{"formula": "wurtzite GaN", "case": "nickel-on-gallium substitution (Ni(Ga)), charge -1, spin 1, about C1 symmetry, nucleus: Ga with 4 N at 1.90 to 1.96 Å, 3.15 Å from the atom with the most spin", "xc": "DD-PBE0 on HSE06 geometries", "remark": "the isotropic part lacks core polarization", "isotropic ⁶⁹Ga hyperfine coupling a [MHz]": 14.7, "axial ⁶⁹Ga hyperfine coupling b (A∥ = a + 2b) [MHz]": 0.96}
{"formula": "beta-Ga₂O₃", "sg": "C2/m", "case": "defect pair of an oxygen vacancy defect and a nitrogen-on-oxygen substitution (v(O)–N(O)), charge +2, spin 1/2, on the O site with 4 Ga at a mean 2.01 Å and the O site with 3 Ga at a mean 1.87 Å, about C1 symmetry, nucleus: Ga with 6 O at 1.92 to 2.09 Å, 3.43 Å from the atom with the most spin", "xc": "r2SCAN on HSE06 geometries", "remark": "the isotropic part lacks core polarization; in a test radical the isotropic part was over 25% off the all-electron value", "isotropic ⁶⁹Ga hyperfine coupling a [MHz]": -7.43, "axial ⁶⁹Ga hyperfine coupling b (A∥ = a + 2b) [MHz]": 0.38}